Relaxed structures from a DFT study of gaseous La(NEtMe)2(OH); name: bis(ethylmethylamido)(hydroxo)lanthanum

They can include metastable forms and fragments. An ion may have rearranged or come apart. Learned potentials proposed many of the starting structures.

The neutral form of La(NEtMe)2(OH) (6 C, 17 H, 1 La, 2 N and 1 O atoms, singlet), relaxed in ωB97X-D3(BJ):
27
pbc="F F F"
La 0.509 0.144 -0.644
C 1.419 -3.357 -0.58
C -0.088 -3.269 -0.364
N -0.527 -1.894 -0.385
C -1.948 -1.747 -0.168
H 1.963 -2.813 0.211
H 1.707 -2.913 -1.548
H 1.771 -4.4 -0.571
H -0.348 -3.756 0.602
H -0.606 -3.867 -1.146
H -2.56 -2.275 -0.929
H -2.284 -2.113 0.825
H -2.242 -0.677 -0.22
C 1.006 3.336 -0.596
C -0.029 3.185 0.518
N -0.488 1.818 0.623
C -1.511 1.672 1.635
H 0.578 3.051 -1.577
H 1.35 4.376 -0.695
H 1.902 2.716 -0.415
H 0.419 3.543 1.471
H -0.877 3.875 0.311
H -1.83 0.619 1.722
H -1.161 1.984 2.642
H -2.42 2.273 1.416
O 2.676 0.183 -1.023
H 3.62 0.304 -1.116

The cation of La(NEtMe)2(OH) (6 C, 17 H, 1 La, 2 N and 1 O atoms, charge +1, doublet), relaxed in ωB97X-D3(BJ):
27
pbc="F F F"
La 1.345 -0.171 0.704
C 1.418 -2.679 -1.456
C -0.038 -2.301 -1.701
N -0.399 -1.112 -0.97
C -1.765 -0.688 -1.1
H 1.595 -2.916 -0.393
H 2.098 -1.871 -1.785
H 1.7 -3.571 -2.033
H -0.717 -3.122 -1.4
H -0.237 -2.132 -2.778
H -2.081 -0.667 -2.159
H -2.42 -1.417 -0.584
H -1.909 0.297 -0.635
C 0.79 2.499 -0.649
C -0.118 2.611 0.579
N 0.005 1.448 1.442
C -0.821 1.532 2.634
H 0.521 1.642 -1.299
H 0.711 3.39 -1.287
H 1.861 2.432 -0.369
H 0.143 3.538 1.126
H -1.164 2.744 0.234
H -0.691 0.629 3.252
H -0.557 2.407 3.257
H -1.896 1.618 2.385
O 1.325 -1.743 2.142
H 1.301 -2.396 2.844

The anion of La(NEtMe)2(OH) (6 C, 17 H, 1 La, 2 N and 1 O atoms, charge -1, doublet), relaxed in ωB97X-D3(BJ):
27
pbc="F F F"
La -1.216 -1.033 -0.929
C 1.973 -1.054 0.21
C 1.175 -1.4 1.466
N -0.225 -1.514 1.165
C -1.024 -1.763 2.332
H 1.837 -1.828 -0.565
H 3.052 -0.968 0.422
H 1.633 -0.093 -0.216
H 1.584 -2.341 1.911
H 1.362 -0.612 2.238
H -0.923 -0.968 3.111
H -2.099 -1.811 2.068
H -0.782 -2.727 2.839
C -1.157 1.913 0.874
C -0.519 2.283 -0.464
N -0.598 1.192 -1.398
C -0.017 1.532 -2.671
H -0.656 1.035 1.317
H -1.099 2.744 1.597
H -2.224 1.663 0.738
H 0.541 2.59 -0.282
H -1.02 3.197 -0.864
H -0.534 2.383 -3.173
H 1.058 1.823 -2.593
H -0.063 0.67 -3.361
O -0.229 -2.18 -2.552
H 0.169 -2.732 -3.223

The neutral form of La(NEtMe)(OH) (3 C, 9 H, 1 La, 1 N and 1 O atoms, doublet), relaxed in ωB97X-D3(BJ):
15
pbc="F F F"
La 1.52 0.701 1.288
C -0.071 -1.946 0.915
C -0.696 -1.098 -0.193
N -0.101 0.22 -0.223
C -0.66 1.063 -1.257
H -0.233 -1.498 1.916
H -0.508 -2.955 0.957
H 1.017 -2.088 0.759
H -1.793 -1.044 -0.025
H -0.564 -1.625 -1.162
H -1.751 1.221 -1.127
H -0.179 2.055 -1.243
H -0.514 0.637 -2.271
O 2.145 2.727 0.932
H 2.388 3.63 0.734

The cation of La(NEtMe)(OH) (3 C, 9 H, 1 La, 1 N and 1 O atoms, charge +1, singlet), relaxed in ωB97X-D3(BJ):
15
pbc="F F F"
La 1.475 0.653 1.244
C -0.039 -1.928 0.928
C -0.671 -1.08 -0.179
N -0.091 0.257 -0.234
C -0.673 1.097 -1.272
H -0.208 -1.506 1.941
H -0.483 -2.932 0.962
H 1.047 -2.1 0.769
H -1.761 -1.023 -0.002
H -0.536 -1.601 -1.145
H -1.758 1.234 -1.118
H -0.2 2.091 -1.266
H -0.527 0.656 -2.275
O 2.084 2.636 0.911
H 2.341 3.545 0.736

The anion of La(NEtMe)(OH) (3 C, 9 H, 1 La, 1 N and 1 O atoms, charge -1, singlet), relaxed in ωB97X-D3(BJ):
15
pbc="F F F"
La 0.548 -1.563 -1.759
C 0.338 1.67 0.024
C -0.314 0.584 0.873
N -0.266 -0.702 0.227
C -0.883 -1.732 1.025
H 0.295 2.65 0.528
H -0.165 1.759 -0.953
H 1.395 1.428 -0.178
H -1.367 0.88 1.092
H 0.191 0.55 1.867
H -1.962 -1.543 1.225
H -0.389 -1.876 2.012
H -0.836 -2.717 0.514
O 1.492 0.002 -2.949
H 1.922 0.61 -3.548
